{"formula": "tetragonal ordered Hf₀.₅Zr₀.₅O₂", "sg": "No. 115", "case": "-0.8% uniaxial deformation along [110]", "xc": "PBEsol", "unit-cell edge length a [Å]": 3.559, "cell parameter along the c axis [Å]": 5.161, "calculated density [g/cm^3]": 8.479, "nearest-neighbor distance averaged over all atoms [Å]": 2.064, "smallest first-neighbour distance of zirconium [Å]": 2.070, "distance from zirconium to the furthest atom in its first coordination sphere [Å]": 2.070}
{"formula": "trigonal PbGe₅C₂", "sg": "No. 156", "case": "pressure: 8 GPa", "xc": "PBEsol", "unit-cell edge length a [Å]": 3.201, "cell parameter along the c axis [Å]": 14.69, "calculated density [g/cm^3]": 7.574, "nearest-neighbor distance averaged over all atoms [Å]": 2.189, "smallest first-neighbour distance of lead [Å]": 2.814, "distance from lead to the furthest atom in its first coordination sphere [Å]": 3.201}
{"formula": "rhombohedral ordered Ge₂.₅Si₀.₅N₄", "sg": "No. 166", "xc": "PBEsol", "unit-cell edge length a [Å]": 5.765, "cell parameter along the c axis [Å]": 14.10, "calculated density [g/cm^3]": 6.180, "nearest-neighbor distance averaged over all atoms [Å]": 1.907, "smallest first-neighbour distance of germanium [Å]": 1.872, "distance from germanium to the furthest atom in its first coordination sphere [Å]": 1.991}
{"formula": "ScTaBi2Cl2", "sg": "P2/m", "case": "at 4 GPa", "xc": "PBE+D3(BJ)", "unit-cell edge length a [Å]": 6.181, "length of lattice vector b [Å]": 3.157, "cell parameter along the c axis [Å]": 6.805, "calculated density [g/cm^3]": 8.951, "nearest-neighbor distance averaged over all atoms [Å]": 2.634, "average Bi-site bond length (6 nearest neighbors) [Å]": 3.114}
{"formula": "tetragonal intermetallic PdNi₉Al₂", "sg": "No. 123", "case": "(001) biaxial strain, ε = -2%", "xc": "PBE", "unit-cell edge length a [Å]": 3.528, "cell parameter along the c axis [Å]": 10.98, "calculated density [g/cm^3]": 8.364, "nearest-neighbor distance averaged over all atoms [Å]": 2.495, "smallest first-neighbour distance of aluminum [Å]": 2.495, "distance from aluminum to the furthest atom in its first coordination sphere [Å]": 2.522}
{"formula": "trigonal ordered GaTe₀.₂₅Se₀.₇₅", "sg": "No. 156", "case": "(0001) biaxial strain, ε = +0.5%", "xc": "PBE+D3(BJ)", "unit-cell edge length a [Å]": 3.880, "cell parameter along the c axis [Å]": 15.98, "calculated density [g/cm^3]": 5.128, "nearest-neighbor distance averaged over all atoms [Å]": 2.495, "smallest first-neighbour distance of tellurium [Å]": 2.625, "distance from tellurium to the furthest atom in its first coordination sphere [Å]": 2.625}
{"formula": "Mo4S3Te5", "sg": "Cm", "case": "-0.75% uniaxial strain along [100]", "xc": "r2SCAN+rVV10", "unit-cell edge length a [Å]": 27.75, "length of lattice vector b [Å]": 3.397, "cell parameter along the c axis [Å]": 5.875, "calculated density [g/cm^3]": 6.851, "nearest-neighbor distance averaged over all atoms [Å]": 2.590, "smallest first-neighbour distance of molybdenum [Å]": 2.422}
{"formula": "rhombohedral ordered Mg₀.₅Zn₀.₅HfO₃", "sg": "No. 146", "case": "(0001) biaxial strain, ε = -1.6%", "xc": "r2SCAN", "unit-cell edge length a [Å]": 5.219, "cell parameter along the c axis [Å]": 14.24, "calculated density [g/cm^3]": 8.047, "nearest-neighbor distance averaged over all atoms [Å]": 2.011, "smallest first-neighbour distance of zinc [Å]": 2.039, "distance from zinc to the furthest atom in its first coordination sphere [Å]": 2.259}